{"compound": "wurtzite ZnO(0001) carrying 5.6 bridging OH groups per nm²", "system": "etch step *Zn + *OH + HF(g) + H2O(g) → *Zn-F + H2O(g) + H2O(g) (HF turning OH into H2O, with H2O as the proton's relay), 1.08 nm² cell", "method": "r2SCAN+rVV10", "remark": "other bonds change too; the polar slab has an unscreened field", "change in zero-point energy from isolated reactants to isolated products [eV]": 0.04}